Computed values

Formula	Symmetry	Case	Functional	E_form [eV per atom]	lab value
Ag2AlBS4	Pc	-	DFT-r2SCAN	-0.61	-
scandium osmium silicide Sc2Os3Si	P63/mmc	-	DFT-r2SCAN	-0.55	-
ScHS	P-6m2	-	r²SCAN+rVV10	-1.61	-
tungsten osmium boride W2OsB2	Cmmm	spin-restricted	DFT-r2SCAN	-0.19	-
cadmium iron indium chloride CdFeIn2Cl4	I-4	-	r²SCAN+rVV10	-0.81	-
sodium lead fluoride NaPbF3	Cmcm	-	DFT-r2SCAN	-2.69	-
rubidium barium ruthenium oxide RbBaRuO4	P4/nmm	-	DFT-r2SCAN	-1.88	-
intermetallic Ca3PdIn3Ga2	P-62m	-	DFT-r2SCAN	-0.62	-
IrSiO4	P-421m	-	DFT-PBE	-1.61	-
UBO4	I41/amd	-	r²SCAN+U	-3.06	-
NiAs-type CoAs	-	-	DFT-r2SCAN	-0.17	CoAs (Pnma): formation enthalpy -56.9 kJ/mol
rubidium sodium silver bromide Rb2NaAgBr6	I4/m	-	r²SCAN+rVV10	-1.22	-